| compound | space group | system | functional | result |
|---|---|---|---|---|
| chalcopyrite MgGeSb₂ | - | (1 0 1) facet, terminated by half a layer of Sb over Mg | r2SCAN+rVV10 | mean surface energy 0.63 J/m²; empty surface states below conduction bottom 0.50 eV; mean tensile surface stress averaged over directions 1.8 N/m |
| B2 Ca1 Rh3 | No. 191 | (101̄0) facet, terminated by B over 2 Rh and, on the other side, terminated by CaRh over B | r²SCAN | mean surface energy 2.09 J/m²; mean tensile surface stress averaged over directions 0.3 N/m |
| ordered Cd₀.₂₅Zn₀.₇₅Se | No. 38 | (1 0 0) facet, terminated by CdZnSe₂ over Zn₂Se₂ and, on the other side, terminated by Zn₂Se₂ over CdZnSe₂ | r2SCAN+rVV10 | mean surface energy 0.50 J/m²; mean tensile surface stress averaged over directions 0.4 N/m |
| CaAu3Al7 | R-3c | (10-11) surface, ending in Al over AuAl | r²SCAN | mean surface energy 1.21 J/m²; mean tensile surface stress averaged over directions 0.2 N/m |
| Cu2 Ga1 In1 S4 | No. 82 | (1 0 1) facet, terminated by Cu over S and Cu and, on the other side, terminated by S over Ga | r²SCAN | mean surface energy 0.53 J/m²; mean tensile surface stress averaged over directions 0.0 N/m |
| As1 Pd5 Tl1 | No. 123 | (0 0 1) facet, terminated by PdTl over 2 Pd and, on the other side, terminated by 2 Pd over As | r²SCAN | mean surface energy 1.18 J/m²; mean tensile surface stress averaged over directions 1.8 N/m |
| Rh3 Te4 | No. 12 | (1 0 0) facet, terminated by Rh over Te and, on the other side, terminated by Te over Te and Rh | r²SCAN | mean surface energy 0.64 J/m²; mean tensile surface stress averaged over directions 0.7 N/m |
| ordered Ba₂.₅Sr₀.₅Mg₂ | No. 123 | (1 0 0) facet, terminated by SrMg₄ over 5 Ba and, on the other side, terminated by 5 Ba over SrMg₄ | r²SCAN | mean surface energy 0.50 J/m²; mean tensile surface stress averaged over directions 0.3 N/m |
| Al23 Ce4 Ni6 | No. 12 | (2 0 1̄) facet, terminated by Al over Al and Al and, on the other side, terminated by Al over CeNi, Al and Ce | r²SCAN | mean surface energy 1.55 J/m²; mean tensile surface stress averaged over directions 0.9 N/m |
| Hf2 Hg1 | No. 139 | (0 0 1) facet, terminated by Hf over Hf and, on the other side, terminated by Hg over Hf | r²SCAN | mean surface energy 1.52 J/m²; mean tensile surface stress averaged over directions 2.2 N/m |
| Y2(CO3)3 | I213 | (111) surface, ending in 3 O over 3 O, 3 O and 3 C and, on the other side, ending in 3 O over 3 O and YC3O3 | r²SCAN | mean surface energy 0.63 J/m²; filled surface states above valence top 1.23 eV; empty surface states below conduction bottom 0.35 eV; mean tensile surface stress averaged over directions 0.7 N/m |
| Co1 Ni1 Rh1 V1 | No. 47 | (0 1 0) facet, terminated by VCo over NiRh and, on the other side, terminated by NiRh over VCo | r²SCAN | mean surface energy 2.70 J/m²; mean tensile surface stress averaged over directions 0.9 N/m |